Calculated properties

At the r2SCAN+rVV10 level, a shorted capacitor of polar (Pca21) Hf0.5Zr0.5O2 (111) between Ru(0001) electrodes (6 cation planes thick, ordered alloy, hcp Ru strained to fit the film, abrupt single-domain model, polarization counted from cubic fluorite, with La in place of all the outermost cations and 1/2 O removed for each outermost cation at its top interface, polarized away from the top interface, at the interface that the polarization points away from) (remark: not checked against measurements; the film reconstructed here) shows a N_contacts/A for O(film)–Ru(electrode) of 13.3 per nm², a min. contact length (film O to electrode Ru) of 2.12 angstrom, an average O–Ru contact length (O in the film, Ru in the electrode) of 2.20 angstrom, a N_contacts/A for La(film)–Ru(electrode) of 37.6 per nm², a min. contact length (film La to electrode Ru) of 3.19 angstrom and an average La–Ru contact length (La in the film, Ru in the electrode) of 3.68 angstrom.